Simulation summary

## orthorhombic CaMgPd [Pnma]
r2SCAN results
bulk modulus: 55 GPa

## cubic Cr2TiO8 [P213]
r2SCAN+rVV10 results
bulk modulus: 81 GPa

## LiBeNbO3 [P3m1]
r2SCAN results
bulk modulus: 176 GPa

## monoclinic PbHf2O5 [P21/c]
r2SCAN results
bulk modulus: 63 GPa

## Fe5Ga2Si [I4/mmm]
r2SCAN results
bulk modulus: 155 GPa

## ZrTa8Ni18 [I4/mmm]
r2SCAN results
bulk modulus: 224 GPa

## CsRb2 [Fd-3m]
r2SCAN results
bulk modulus: 2 GPa

## tetragonal Ba2La2Cu2Ti2O11 [P4/mmm]
r2SCAN results
bulk modulus: 146 GPa

## monoclinic PdSe2O5 [C2/c]
r2SCAN+rVV10 results
bulk modulus: 29 GPa

## rhombohedral RbHf3TiN5 [R3m]
r2SCAN results
bulk modulus: 177 GPa

## cubic Rb2Sn2O3 [I213]
r2SCAN+rVV10 results
bulk modulus: 28 GPa

## monoclinic Ag2CdSiO4 [Pc]
r2SCAN+rVV10 results
bulk modulus: 78 GPa